r2SCAN+rVV10 run on MFM capacitor at 0 V (ferroelectric: Pca21 Hf0.5Zr0.5O2 (001), both electrodes: Ir (001)), 8 cation planes thick, ordered alloy, fcc Ir strained to fit the film, abrupt single-domain model, polarization counted from cubic fluorite, at the interface that the polarization points toward (remark: not checked against measurements; the electrode is strained by up to 7.4%; an electrode reconstructed) finished: areal density of contacts from the film's Hf to the electrode's Ir = 15.1 per nm², shortest length of contacts from the film's Hf to the electrode's Ir = 2.92 Å, mean length of contacts from the film's Hf to the electrode's Ir = 3.03 Å